First-principles data

α-cristobalite SiO2(101) with 4.9 single silanols per nm², band of the bend of OH bonded to Hf and Si (one mode per cell) at the reacting site before the step O-HfCl3* + H2 → O-HfHCl2* + HCl (earlier: HfCl4 binds at O-H and loses Cl as HCl), 1.6 nm² cell
functional: GGA-PBEsol
remark: not checked against measurements; rough, from few k-points
infrared intensity (per cell, summed over both in-plane directions): 120 km/mol

non-crystalline In–Ga–Zn oxide with [In]:[Ga]:[Zn] = 1:1:2, O atom (neighbours Zn at 1.91 Å (which has 4 O), Zn at 1.96 Å (5 O), Zn at 2.03 Å (4 O), Zn at 2.05 Å (4 O); 2.58 Å from the defect) at interstitial H (charge -1; as H on metal; nearest metals Zn at 1.8 Å, Zn at 1.8 Å, Zn at 2.5 Å, Zn at 2.7 Å and In at 3.0 Å)
functional: HSE06 on r²SCAN geometries
remark: such values missed their lab check; a learned potential made the glass; usually not the lowest form at this charge; the sign means little, as η is near 1
quadrupole coupling C_Q of ¹⁷O: 1.90 MHz
field-gradient asymmetry η: 0.93